Simulation summary

compound  symmetry  system  functional  result  observed
ScInN2  P4/mmm  -  DFT-PBEsol  frequency of the lowest Γ-point optical mode (negative values denote imaginary frequencies) 150.2 cm⁻¹  -
Fe2BSb  P2_1, No. 4  -  MACE-MPA-0 (machine-learned potential)  frequency of the lowest Γ-point optical mode (negative values denote imaginary frequencies) 74.55 cm⁻¹  -
In7N2P3As2  Cm, No. 8  -  MACE-MPA-0+D3(BJ) (machine-learned potential)  frequency of the lowest Γ-point optical mode (negative values denote imaginary frequencies) 45.25 cm⁻¹  -
NiFePBr  -  sheet, +1.6% uniaxial strain in its plane, at right angles to a shortest lattice vector  PET-OMat-S (machine-learned potential)  frequency of the lowest Γ-point optical mode (negative values denote imaginary frequencies) 92.54 cm⁻¹  -
NaZn2Ge2  I4/mmm, No. 139  -2% uniaxial strain along [001]  DFT-PBEsol  frequency of the lowest Γ-point optical mode (negative values denote imaginary frequencies) 43.86 cm⁻¹  -
Bi2S3  R-3m  -  PBE+D3  frequency of the lowest Γ-point optical mode (negative values denote imaginary frequencies) 43.37 cm⁻¹  -
MgZn2O3  P-3m1, No. 164  at 9 GPa  PBE+D4  frequency of the lowest Γ-point optical mode (negative values denote imaginary frequencies) 128.5 cm⁻¹; relative permittivity εr (electronic contribution, averaged over directions) 4.377  -
Hf4TiTa5Si6  P3, No. 143  -  PET-OMAD-S (machine-learned potential)  frequency of the lowest Γ-point optical mode (negative values denote imaginary frequencies) 58.22 cm⁻¹  -
half-Heusler LiMgAs  -  +1.5% uniaxial strain along [001], other dimensions held  DFT-PBE  frequency of the lowest Γ-point optical mode (negative values denote imaginary frequencies) 234.0 cm⁻¹; relative permittivity εr (electronic contribution, averaged over directions) 8.011; polarization-averaged long-wavelength refractive index 2.830  -
InGa3P4  R3m, No. 160  -1.5% biaxial strain in the (0001) plane  DFT-PBEsol  frequency of the lowest Γ-point optical mode (negative values denote imaginary frequencies) 50.84 cm⁻¹  -
GeSi7  P-43m, No. 215  -2.4% biaxial strain in the (001) plane  DFT (LDA)  frequency of the lowest Γ-point optical mode (negative values denote imaginary frequencies) 87.45 cm⁻¹  -
GaAlP2  P3m1, No. 156  +1.6% uniaxial strain along [0001], other dimensions held  GFN1-xTB (tight binding)  frequency of the lowest Γ-point optical mode (negative values denote imaginary frequencies) 84.09 cm⁻¹  -
TaMo  Cmmm, No. 65  +2.25% biaxial strain in the (100) plane  EAM (force field)  frequency of the lowest Γ-point optical mode (negative values denote imaginary frequencies) 107.1 cm⁻¹  -
Cu2SeTe  P-6m2  +1.6% uniaxial strain along [0001], other dimensions held  PET-OMAD-S (machine-learned potential)  frequency of the lowest Γ-point optical mode (negative values denote imaginary frequencies) 90.27 cm⁻¹  -
hcp cadmium metal  P6_3/mmc, No. 194  -4.5% biaxial strain in the (0001) plane, other dimensions held  DFT-PBEsol  frequency of the lowest Γ-point optical mode (negative values denote imaginary frequencies) 44.72 cm⁻¹  -
cotunnite-type barium iodide  -  -  PBE+D3(BJ)  frequency of the lowest Γ-point optical mode (negative values denote imaginary frequencies) 26.11 cm⁻¹; relative permittivity εr (electronic contribution, averaged over directions) 4.465; polarization-averaged long-wavelength refractive index 2.113  -
Hg2STe  P4/mmm, No. 123  -  DFT-r2SCAN  frequency of the lowest Γ-point optical mode (negative values denote imaginary frequencies) -30.73 cm⁻¹  -
MoS2  -  sheet, +4.5% biaxial strain in its plane  PET-MAD-S 1.6 (machine-learned potential)  frequency of the lowest Γ-point optical mode (negative values denote imaginary frequencies) 250.5 cm⁻¹  -
WMo2  P-3m1, No. 164  +0.5% biaxial strain in the (0001) plane  PET-MAD-S 1.6 (machine-learned potential)  frequency of the lowest Γ-point optical mode (negative values denote imaginary frequencies) 157.8 cm⁻¹  -
Al4PAs3  Pm, No. 6  -  PET-OMAD-S (machine-learned potential)  frequency of the lowest Γ-point optical mode (negative values denote imaginary frequencies) 63.79 cm⁻¹  -
TiMoRu6  P-6m2  -  MACE-MPA-0 (machine-learned potential)  frequency of the lowest Γ-point optical mode (negative values denote imaginary frequencies) 92.33 cm⁻¹  -
rutile (titania)  -  +1.5% uniaxial strain along [110]  DFT-PBEsol  frequency of the lowest Γ-point optical mode (negative values denote imaginary frequencies) -90.17 cm⁻¹; relative permittivity εr (electronic contribution, averaged over directions) 7.914; polarization-averaged long-wavelength refractive index 2.813  unstrained TiO2 (rutile, P42/mnm): electronic permittivity 7.3 (square of refractive index), refractive index 2.7 (in air)
TaRuCoAl  P4mm, No. 99  -  DFT-PBE  frequency of the lowest Γ-point optical mode (negative values denote imaginary frequencies) 138.7 cm⁻¹  -
Na2AlBC2  P-6m2, No. 187  at 6 GPa  PET-MAD-S 1.6 (machine-learned potential)  frequency of the lowest Γ-point optical mode (negative values denote imaginary frequencies) 125.6 cm⁻¹  -
GaAlPSb  P3m1, No. 156  -  DFT-PBE  frequency of the lowest Γ-point optical mode (negative values denote imaginary frequencies) 64.19 cm⁻¹  -
alpha-rhodium sesquioxide  -  +0.8% biaxial strain in the (0001) plane  SevenNet-0+D3(BJ) (machine-learned potential)  frequency of the lowest Γ-point optical mode (negative values denote imaginary frequencies) 118.2 cm⁻¹  -
Ga2AlSb3  Imm2, No. 44  +3% uniaxial strain along [100], other dimensions held  MACE-MPA-0 (machine-learned potential)  frequency of the lowest Γ-point optical mode (negative values denote imaginary frequencies) 62.65 cm⁻¹  -
Co3Au3Sn2  P-6m2, No. 187  -  PET-OMat-S (machine-learned potential)  frequency of the lowest Γ-point optical mode (negative values denote imaginary frequencies) 35.81 cm⁻¹  -
niccolite (nickel arsenide)  -  at 2.5 GPa  DFT-PBEsol  frequency of the lowest Γ-point optical mode (negative values denote imaginary frequencies) 133.9 cm⁻¹  -
SiGe  Pmma, No. 51  -  DFT-PBE  frequency of the lowest Γ-point optical mode (negative values denote imaginary frequencies) 98.54 cm⁻¹  -
chalcopyrite CuInSe2  I-42d  -0.75% biaxial strain in the (001) plane  PET-OMat-S+D3(BJ) (machine-learned potential)  frequency of the lowest Γ-point optical mode (negative values denote imaginary frequencies) 48.43 cm⁻¹  -
SnSe2 (tin(IV) selenide)  -  2D sheet, +6% biaxial strain in its plane  DFT-PBEsol  frequency of the lowest Γ-point optical mode (negative values denote imaginary frequencies) 107.5 cm⁻¹  -